First-principles data

tetragonal Pd5Te2Tl in I4/mmm / r2SCAN+rVV10 / volume 19.7 Å³/atom
orthorhombic ClScTe in Pmmn / optB86b-vdW / volume 28.4 Å³/atom
trigonal As3B2F9Zn6 in P31m / r2SCAN+rVV10 / volume 18.3 Å³/atom
rhombohedral B2Mg2O in R-3m / LDA / volume 9.2 Å³/atom
rhombohedral InO3Pa in R3m, non-spin-polarized / HSE06 / volume 16.6 Å³/atom
hexagonal Mg2N2OTa in P6_3/mmc / r2SCAN / volume 10.0 Å³/atom
hexagonal Ag2Ti in P6/mmm / optB86b-vdW / volume 16.8 Å³/atom
rhombohedral B7N5O3 in R3m / r2SCAN / volume 6.2 Å³/atom